Computed values

At the r2SCAN+rVV10 level, a sheet of Hf2N2IBr (two layers, turned 180°, I over N) (remark: doubtful) shows an ionisation energy of 5.63 eV.
According to RPBE+SOC, BAlSbAs (Pm) (superlattice period 1 + 1) has a computed band gap of 0.00 eV.
According to DFT-PBEsol, AgCuNiSn (Pm) (2 + 2 superlattice) has an average nearest-neighbor distance around Cu (CN = 12) of 2.752 angstrom and an average nearest-neighbor distance around Ni (CN = 12) of 2.752 angstrom.
At the DFT-PBE level, ordered Cd$_{0.5}$Zn$_{0.5}$Se (P$\bar{4}$m2) shows a cell volume per atom of 26.5 Å³/atom.
According to DFT-PBEsol, Li2TaNbO6 (R3) (1 + 1 superlattice) has a reciprocal of the direction-averaged inverse hole effective mass of 2.115 mₑ.
At the DFT (LDA) level, YBiO2Cl2 (P21/m) (2 + 2 superlattice) (remark: doubtful) shows a reciprocal of the direction-averaged inverse hole effective mass of 1.561 mₑ.
According to DFT-PBE, the calcium aluminum lead silicide CaAl$_2$PbSi (P3m1) has a cell volume per atom of 24.5 Å³/atom.
According to PBE+D4, Au2AgIn (Pmm2) has a cell volume per atom of 18.3 Å³/atom.
According to PBE+D3(BJ), a sheet of Bi2Se2Te (two layers, turned 180°, Se over Se) has a bilayer E$_{bind}$ per unit area of 0.211 J/m².
According to DFT (LDA), a free-standing 2D crystal of gallium selenide GaSe (parallel bilayer, Se-on-Se stacking) has an ionisation energy of 5.59 eV.
According to PET-MAD-S 1.6 (machine-learned potential), orthorhombic ZrTaGe2 (Pmmm) has a cell volume per atom of 17.9 Å³/atom.
At the GFN1-xTB (tight binding) level, the tungsten sulfide WS$_2$ (P6$_3$/mmc) shows a C$_{44}$ of 12.41 GPa and a ν$_{VRH}$ of 0.256.
At the MACE-MPA-0 (machine-learned potential) level, In2Al2PNSb2 (P3m1) (2 + 2 superlattice) shows a cell volume per atom of 25.4 Å³/atom.
According to PET-OMat-S (machine-learned potential), the iron manganese boride FeMnB$_2$ (Pmn2$_1$) has a cell volume per atom of 8.2 Å³/atom.
According to DFT (r2SCAN), Ru2ZnSn (P4/mmm) has a density of electronic states g(E) within roughly 0.4 eV on either side of the Fermi level of 0.954 states/eV per atom.
According to DFT-PBE, TiHfBC (Pmc2$_1$) (superlattice period 1 + 1) has a density of electronic states g(E) within roughly 0.4 eV on either side of the Fermi level of 0.303 states/eV per atom.
At the DFT-PBEsol level, the Co-Ni compound Co$_3$Ni (Imm2) shows a total magnetic moment per atom of 1.37 μB per atom.
According to SevenNet-l3i5 (machine-learned potential), the sodium silver gold oxide NaAgAu$_2$O$_2$ (Cmme) (superlattice period 1 + 1) has a ΔH$_f$ of -0.42 eV/atom.
According to PBE+D3(BJ), a free-standing 2D crystal of platinum sulfide PtS$_2$ (2L, θ = 180°, S aligned over a deeper S atom) (remark: doubtful) has an ionisation energy of 5.66 eV.
At the DFT-PBE level, a free-standing 2D crystal of HfSTe shows a density of electronic states g(E) within roughly 0.2 eV on either side of the Fermi level of 0.158 states/eV per atom.
At the PET-OMAD-S (machine-learned potential) level, WTaSi$_2$C$_4$ (P222$_1$) (superlattice period 2 + 2) shows a ΔH$_f$ of 0.28 eV/atom.
According to DFT-PBEsol, FePdPt2 (P4/mmm) has a total magnetic moment per atom of 1.08 μB per atom.
According to DFT (LDA), ordered Hf$_{0.5}$Zr$_{0.5}$STe$_{0.5}$Se$_{0.5}$ (Pm) (superlattice period 1 + 1) (remark: doubtful: it includes the strain energy of another functional's geometry) has a ΔH$_f$ of -1.38 eV/atom.
According to SCAN, Ti4Al2BiSb (Pmmm) (1 + 1 superlattice) has a computed band gap of 0.00 eV.
At the DFT (r2SCAN) level, a sheet of MoSeTe (two layers, turned 180°, Te over Se) (remark: doubtful) shows an electron affinity of 4.91 eV.
At the DFT (r2SCAN) level, the Cu-Co-Ni-Sn compound Cu$_4$CoNiSn$_2$ (Amm2) (superlattice period 1 + 1) shows a computed band gap of 0.00 eV.
At the PET-OMat-S (machine-learned potential) level, MoNbCSi (P3m1) shows a C$_{44}$ of 150.6 GPa, a highest Γ-point phonon frequency of the simulation cell of 577.3 cm^-1, a ν$_{VRH}$ of 0.309, a v$_L$ (polycrystal) of 6.938 km/s, a polycrystalline transverse sound velocity of 3.644 km/s and an elastic Debye temperature θ$_D$ of 512.6 K.
At the MACE-MPA-0 (machine-learned potential) level, antiperovskite CdCNi3 (Pm-3m) shows a cell volume per atom of 11.5 Å³/atom.
At the DFT-PBE level, AgAuNbTaSc$_2$ (Cm) (superlattice period 2 + 2) shows a theoretical density of 9.593 g/cc, an average nearest-neighbor distance ⟨d$_{NN}$⟩ of 2.959 angstrom, a lattice constant a of 12.91 angstrom, a unit cell dimension b of 3.039 angstrom, a length of lattice vector c of 12.14 angstrom and a cell angle beta (conventional cell) of 103.6 degrees.
At the RPBE level, the Cr-Rh-Co compound Cr$_2$RhCo (Fm$\bar{3}$m) shows a density of electronic states g(E) within roughly 0.4 eV on either side of the Fermi level of 1.077 states/eV per atom, a spin polarisation in the vicinity of the Fermi level of 76.76 % and a largest atomic spin magnetic moment of 2.203 Bohr magnetons.
According to PBE+D3(BJ), Zn$_2$PI (P3m1) has an electron band mass of 0.18 mₑ.
At the HSE06@PBE level, a free-standing 2D crystal of Sb$_2$SeTe$_2$ (parallel bilayer, Te-on-Te stacking) (remark: doubtful) shows an electron affinity of 4.73 eV.